Computed values

Li2PdGa (F-43m)
functional: DFT (r2SCAN)
computed energy band gap: 0.0 eV

Ti4MgSe8 (R-3m, rhombohedral)
functional: DFT (r2SCAN)
computed energy band gap: 0.0 eV

TmAc3P2N6 (P-3m1)
functional: hybrid DFT (HSE06)
remark: 4f levels left out
computed energy band gap: 2.0 eV

AlAgMg5 (C2/c, monoclinic)
functional: DFT (r2SCAN)
computed energy band gap: 0.0 eV

PdCs3Cl7 (P4/mbm, tetragonal)
functional: r²SCAN+rVV10
computed energy band gap: 1.3 eV

BaV2O10P2 (P2_1/c, monoclinic)
functional: hybrid DFT (HSE06)
computed energy band gap: 3.9 eV

ordered Ga0.5Al0.5Br2 (Pnna, orthorhombic)
functional: hybrid DFT (HSE06)
computed energy band gap: 4.6 eV

Sn2MnBiTe5 (P2_1, monoclinic)
functional: hybrid DFT (HSE06)
computed energy band gap: 0.1 eV